Q: What does r2SCAN give for interstitial O at the coincidence interface of RhAl(110) with O-terminated α-quartz SiO2(0001) (one solute per 1.25 nm² of interface, lattice-matched at 10:6 surface cells with a 0° twist, mismatch strain of 0.9% and -1.1% taken up by SiO₂) (remark: not checked against measurements; an idealized interface, with no sites tried inside the SiO2; the partner has distorted)?
A: The E_seg,min (bulk interstitial reference in RhAl, negative = bound) is -2.89 eV.

Task: estimate the r2SCAN result for interstitial B at the Σ3 (111)[11̄0] symmetric tilt grain boundary in RhAl with the CsCl structure (0.61 nm² per solute atom) (remark: not checked against measurements).
Answer: E_seg,min (bulk interstitial reference in RhAl, negative = bound) -3.38 eV